## loss of one H atom from adsorbed BHCl₂ to the Cu(111) surface, leaving BCl₂* and H*
harmonic transition-state theory on RPBE//rev-vdW-DF2 results
log₁₀(k_−1/s⁻¹), reverse step, per site with θ = 1 for each reacting adsorbate, T = 300 °C: 10.3
log10 γ at 300 °C, γ = reaction probability per gas-surface collision: -9.4

## bare TiN(100), reaction Ru(tmm)(CO)3 → Ru(tmm)(CO)2* + CO* (Ru(tmm)(CO)3 = tricarbonyl(trimethylenemethane)ruthenium) at a full inhibitor layer of HCOOH (bound by HCOOH → CHO2* + ½ H2; 5.6 per nm²), 1.78 nm² cell
optB88-vdW//r2SCAN+rVV10 results
remark: not checked against measurements; a product has no bond to the surface, and might desorb
energy change of reaction from isolated reactants to adsorbed products: 1.08 eV

## MgSiO₃ with an amorphous structure, reaction Si-O + NH3 → Si-NH2 + H-O of one molecule with one Si-O bond, one representative bond, r = 1.61 Å, attacked atom Si (neighbors O ×4), leaving atom O (neighbors Si ×1, Mg ×3, angles to the bond 82°/99°/113°)
PBE0-D3(BJ) on r2SCAN+rVV10 geometries results
remark: a learned potential made the glass
theoretical gamma-point energy gap of the simulation cell before exposure to the molecule: 6.20 eV
theoretical reactant-state energy gap of the cell at the Gamma point (molecule alongside): 6.22 eV

## the reaction CH3NH* → CH3* + NH* on Si-terminated IrSi(011) (axes b < a < c)
harmonic transition-state theory on optB88-vdW//rev-vdW-DF2 results
remark: the same calculation in rev-vdW-DF2 missed its lab check on barriers
log10(k1/s⁻¹), forward step, T = 200 °C: -15.1
log10(k1/s⁻¹), forward step, T = 300 °C: -10.2
log10(k1/s⁻¹), forward step, T = 400 °C: -6.7
log₁₀(k_−1/s⁻¹), reverse step, per site with θ = 1 for each reacting adsorbate, T = 300 °C: -6.7

## gaseous CuCp2⁻, singlet, rearranged, anion of: bis(cyclopentadienyl)copper
ωB97X-D3(BJ) results
shortest Cu–C distance: 2.131 angstrom

## amorphous In-Ga-Zn oxide (In:Ga:Zn = 2:1:1), Ga atom (bonded to 5 O at 1.81 to 2.16 Å), defect-free, quenched sample 7
HSE06 on r2SCAN geometries results
remark: such values missed their lab check; a learned potential made the glass
⁷¹Ga QCC (C_Q): 19.5 MHz

## clean Mo(110), ordered monolayer of the alkyne C12H5F17 (R-C≡CH → RCC* + ½ H2, R = 1H,1H,2H,2H-perfluorodecyl), grafting density 2.86 molecules/nm², 1 per simulation cell
optB88-vdW on rev-vdW-DF2 geometries results
remark: this kind of calculation missed its lab check; such changes were mostly too negative; noisy by about 0.05 eV
work function shift ΔΦ on coating: 0.48 eV

## gaseous Ge(OH)3, name: trihydroxogermanium
CCSD(T)//ωB97X-D3(BJ) results
remark: not checked against measurements
VIE: 8.86 eV
adiabatic ionisation potential (AIP): 7.62 eV
vertical electron affinity: 1.61 eV
AEA: 2.52 eV
anion vertical electron detachment energy (VEDE): 3.41 eV